DFT results

Compound, Case, Theory, Remark, Result
pristine W(110), "MoO2Cl2 adsorbed on a full inhibitor layer of 3-hexyne (bound by hexyne → C6H9* + ½ H2; 3.4 per nm²), less one molecule per cell,, at a gas pressure of 10 Pa, in a 1.48 nm² simulation cell", transition-state theory on r²SCAN+rVV10, not checked against measurements; with estimated vibrations, "common logarithm of the fraction of sites occupied by the intact molecule at equilibrium at 400 °C, disregarding reactions 0.0"
amorphous Al2O3 with 7.2 OH per nm², "WCl5 adsorbed on a full inhibitor layer of bis(dimethylamino)dimethylsilane (bound by SiMe2(NMe2)2 + H* → SiC4H12N* + C2H7N; 1.8 per nm²), 1.11 nm² cell, gas at 10 Pa", transition-state theory on optB88-vdW//r²SCAN+rVV10, not checked against measurements; it binds more strongly between the inhibitors; one patch of a glass that a learned potential made; rates may be too high at low temperature; the slab has a lower form; with estimated vibrations, "common logarithm of the fraction of sites occupied by the intact molecule at equilibrium at 400 °C, disregarding reactions -7.4"
methyl-functionalized amorphous SiO2 (model of SiOCH) with 2.8 Si-CH3/nm² and 1.4 OH/nm², "SiHCl3 adsorbed, at a gas pressure of 10 Pa, in a 1.45 nm² simulation cell", transition-state theory on optB88-vdW//r²SCAN+rVV10, not checked against measurements; one patch of a glass that a learned potential made; the slab may have a lower form, "common logarithm of the fraction of sites occupied by the intact molecule at equilibrium at 250 °C, disregarding reactions -6.4"
"AlN(0001) with every outermost Al atom capped, 75% by NH2 and 25% by NH3", "bis(ethylcyclopentadienyl)ruthenium adsorbed, at a gas pressure of 10 Pa, in a 1.00 nm² simulation cell", transition-state theory on ωB97M-V//r²SCAN+rVV10, not checked against measurements; crowded by its periodic images; the polar slab has an unscreened field, "common logarithm of the fraction of sites occupied by the intact molecule at equilibrium at 250 °C, disregarding reactions -5.2"
pristine Cu(111), "AlCl3 adsorbed on a full inhibitor layer of butanethiol (bound by BuSH → C4H9S* + ½ H2; 6.1 per nm²), less one molecule per cell,, at a gas pressure of 10 Pa, in a 1.48 nm² simulation cell", transition-state theory on rev-vdW-DF2//r²SCAN+rVV10, "not checked against measurements; the adsorbed precursor has a lower state, perhaps behind a barrier; with estimated vibrations", "common logarithm of the fraction of sites occupied by the intact molecule at equilibrium at 250 °C, disregarding reactions -8.3"
Si(100)-(2×1):H with one H per dimer atom, "SnCl4 adsorbed, at a gas pressure of 10 Pa, in a 1.18 nm² simulation cell", transition-state theory on optB88-vdW//r²SCAN+rVV10, not checked against measurements, "common logarithm of the fraction of sites occupied by the intact molecule at equilibrium at 250 °C, disregarding reactions -8.1"
a-Si3N4 surface bearing 4.3 NH2 groups and 4.3 NH groups per nm², "bis(ethylcyclopentadienyl)ruthenium adsorbed on a full inhibitor layer of acetic acid (bound by AcOH + NH2* → C2H3O2* + NH3; 4.3 per nm²), less one molecule per cell,, at a gas pressure of 10 Pa, in a 1.16 nm² simulation cell", transition-state theory on HSE06-D3(BJ)//r²SCAN+rVV10, not checked against measurements; one patch of a glass that a learned potential made; the slab has a lower form; with estimated vibrations, "common logarithm of the fraction of sites occupied by the intact molecule at equilibrium at 250 °C, disregarding reactions -5.8"
pristine Ru(0001), "HfCl4 adsorbed on a full inhibitor layer of butylamine (bound by BuNH2 → C4H10N* + ½ H2; 2.5 per nm²), less one molecule per cell,, at a gas pressure of 10 Pa, in a 1.57 nm² simulation cell", transition-state theory on r²SCAN+rVV10, not checked against measurements; with estimated vibrations, "common logarithm of the fraction of sites occupied by the intact molecule at equilibrium at 250 °C, disregarding reactions 0.0"
"OH-covered m-HfO2(-111) (terminal hydroxyls: 2.3 nm⁻², bridging hydroxyls: 2.3 nm⁻²)", "HfCl4 adsorbed, at a gas pressure of 10 Pa, in a 1.31 nm² simulation cell", transition-state theory on r²SCAN+rVV10, not checked against measurements, "common logarithm of the fraction of sites occupied by the intact molecule at equilibrium at 250 °C, disregarding reactions 0.0"
non-crystalline TiO2 with 4.1 surface OH groups per square nanometer, "MoO2Cl2 adsorbed on a full inhibitor layer of acetylacetone (enol) (bound by Hacac + OH* → C5H7O2* + H2O; 2.0 per nm²), less one molecule per cell,, at a gas pressure of 10 Pa, in a 1.46 nm² simulation cell", transition-state theory on r²SCAN+rVV10, not checked against measurements; a better pose may have been missed; one patch of a glass that a learned potential made; with estimated vibrations, "common logarithm of the fraction of sites occupied by the intact molecule at equilibrium at 400 °C, disregarding reactions -4.6"
pristine Co(0001), "tricarbonyl(trimethylenemethane)ruthenium adsorbed on a full inhibitor layer of ethanol (bound by EtOH → C2H5O* + ½ H2; 5.4 per nm²), less one molecule per cell,, at a gas pressure of 10 Pa, in a 1.47 nm² simulation cell", transition-state theory on r²SCAN+rVV10, not checked against measurements; the reference layer relaxed to a lower form; with estimated vibrations, "common logarithm of the fraction of sites occupied by the intact molecule at equilibrium at 250 °C, disregarding reactions -9.5"
amorphous WO3 with 4.1 OH/nm² (model of the native oxide on W), "MoO2Cl2 adsorbed on a full inhibitor layer of bis(dimethylamino)dimethylsilane (bound by SiMe2(NMe2)2 + 2 H* → SiC4H13N* + C2H7N; 2.0 per nm²), at a gas pressure of 10 Pa, in a 1.46 nm² simulation cell", transition-state theory on rev-vdW-DF2//r²SCAN+rVV10, not checked against measurements; one patch of a glass that a learned potential made; other bonds change too; with estimated vibrations, "common logarithm of the fraction of sites occupied by the intact molecule at equilibrium at 400 °C, disregarding reactions -8.4"